DFT results

## [Ti(H₂PO₂)(OH)₃(H₂O)₂](aq), distorted octahedral, singlet, ligand bound by 1 O; ligand, in any protonation state: hypophosphite
ωB97M-V/SMD//B3LYP-D4 with no outer waters results
HOMO energy: -10.581 eV
LUMO energy (may be a diffuse state): 0.466 eV
continuum solvation energy: -120.5 kJ/mol
dipole moment: 4.73 D